According to LDA on r2SCAN+rVV10 geometries, a free-standing ZrO2 slab (parent phase: polar orthorhombic Pca21, orientation: (111), cation layers: 5) (46 Å² surface cell with 1 O chemisorbed on each side in a peroxide configuration, polar along [001]) (remark: not checked against measurements; includes the effect of the field from its faces' net charge; it may have no barrier to the lower form; only metastable) has an adsorption energy per O atom as peroxide, relative to the bare film and O2 (negative if favorable) of -0.212 eV.
According to LDA on r2SCAN+rVV10 geometries, a free-standing Hf0.5Zr0.5O2 slab (parent phase: polar orthorhombic Pca21, orientation: (100), cation layers: 6) (polar c axis, layer-by-layer Hf/Zr ordering, 2 adsorbed HF per face per 26 Å² surface unit cell) (remark: not checked against measurements; the bare film is only metastable) has a [E(slab + n HF) − E(bare slab) − n E(HF)]/n of -2.290 eV.
At the HSE06 on r2SCAN+rVV10 geometries level, an antipolar o-HfO2 (100) film (Pbca, freestanding, 6 cation layers thick) (planes indexed using lattice constants 10.0, 5.2, 5.0 Å, after adsorption of 3 H2O on each face of the 26 Å² cell) (remark: the same calculation in r2SCAN+rVV10 missed its lab check; the bare film is only metastable) shows a [E(slab + n H2O) − E(bare slab) − n E(H2O)]/n of -1.227 eV.